Task: estimate the HSE06 hybrid DFT result for the neutral V_As defect (site 1 of 6) in ordered In0.125Ga0.875P0.25As0.75 (space group P1) (32-atom supercell, referenced to the pure elements) (remark: doubtful: it includes the strain energy of another functional's geometry).
Answer: defect formation energy 2.94 eV

Q: What does r²SCAN+rVV10 give for the neutral O_i defect in Rb2HgC4N4 (space group I4_1/amd) (44-atom supercell, referenced to the pure elements)?
A: The defect formation energy is 2.53 eV.